Fe$_2$PtNi in R$\bar{3}$m by PBEsol -> elastic tensor component C$_{12}$ 149.9 GPa, elastic tensor component C$_{13}$ 132.0 GPa, elastic tensor component C$_{33}$ 388.4 GPa, elastic tensor component C$_{44}$ 76.81 GPa, largest local spin magnetic moment μ$_{spin}$ 2.730 μ_B, Hill-averaged Poisson ratio 0.309